Computed values

Calculations on orthorhombic germanium diselenide (GeSe2) (C222_1) with PBEsol+D3(BJ) (remark: doubtful: it relaxed to a cell whose proportions differ from the given one's by over 8%) yield a cell volume per atom of 27.0 Å³/atom.
Calculations on cubic Ca3BaTe4 (Pm-3m) with MACE-MPA-0 (machine-learned potential) yield a lowest q = 0 optical phonon frequency ν_opt (minus sign if imaginary) of 42.92 cm⁻¹.
Calculations on rhombohedral PbSrNa2I6 (R3) with PET-OMat-S (machine-learned potential) yield a C44 of 6.76 GPa, a Poisson's ratio (Hill) of 0.328, a polycrystalline longitudinal sound velocity of 2.258 km s⁻¹, a transverse acoustic velocity vT in polycrystalline form of 1.141 km s⁻¹ and a Debye temperature ΘD from the average sound velocity of 108.5 K.
With PBEsol+SOC, we obtain for Au2NiGa (P4/mmm) (on the lattice of Ir2NiGa) an electronic density of states near the Fermi level (within about 0.2 eV) of 0.365 states/eV per atom and a largest on-site spin moment of 0.000 Bohr magnetons.
Calculations on rhombohedral MgMnC2O6 (R-3) with HSE06 yield a lowest q = 0 optical phonon frequency ν_opt (minus sign if imaginary) of 178.1 cm⁻¹.
With PET-MAD-S 1.6 (machine-learned potential), we obtain for trigonal NbZrCSi (P-3m1) a Voigt–Reuss–Hill shear modulus of 94.84 GPa, a Young's modulus E in the Hill approximation of 239.9 GPa, a C11 of 260.2 GPa, a C12 of 126.1 GPa, a C13 of 122.5 GPa and a C33 of 269.2 GPa.
With r2SCAN, we obtain for monoclinic Co2MnCrTa2 (C2/m) (remark: doubtful) an electronic density of states near the Fermi level (within about 0.4 eV) of 1.025 states/eV per atom, a spin polarization near the Fermi level of -9.83 % and a largest on-site spin moment of 2.576 Bohr magnetons.
Calculations on monoclinic Sn2HfS4Se2 (Cm) with r²SCAN+D3(BJ) yield an effective mass of electrons of 0.74 m0.